Simulation summary

PET-OMat-S (machine-learned potential) gives the (010) facet of GeSi2N4 (P21/m) (7.4-Å-thick slab) a surface energy per unit area of 2.41 J m-2.

PBEsol gives a neutral O interstitial in MnSe (P-3m1) (36-atom cell) (remark: doubtful: the moment doesn't fit the electron count, so bands are partly filled on this k-mesh) a total magnetic moment per cell of 0.664 μ_B and a maximum spin magnetic moment on a single atom of 3.916 μ_B.

HSE06 gives the (11-20) facet of LiCuClBr (P3m1) (7.8-Å-thick slab) a computed energy gap of 4.11 eV.

Measurements on KBH4 (F-43m) find a formation enthalpy of -227 kJ/mol, or -0.392 eV/atom (cubic, 298 K). PBE gives cubic potassium tetrahydroborate (F-43m) a formation energy of -0.40 eV per atom.

LDA predicts that NiAs-type SnCu (P63/mmc) has a density of states within about 0.2 eV of the Fermi energy of 0.301 states/eV per atom and a mean magnitude of the group velocity on the Fermi surface of 11.70 10⁵ m/s.

PBEsol gives the (11-20) facet of InBP2 (P3m1) (7.3-Å-thick slab) (remark: doubtful: it includes the strain energy of another functional's geometry) a surface energy per unit area of 0.18 J m-2.

PBE predicts that the (010) surface of CrAlB3 (Cm) (4.4 Å film) (remark: doubtful) has an E_vac − EF of 4.22 eV.

r2SCAN gives a neutral vacancy on the Ta sublattice (V_{Ta}) (site 1 of 2) in ordered Hf0.5Zr0.5TaO4 (Pm) (24-atom cell, μi = μi(pure element)) an E_f of 2.29 eV.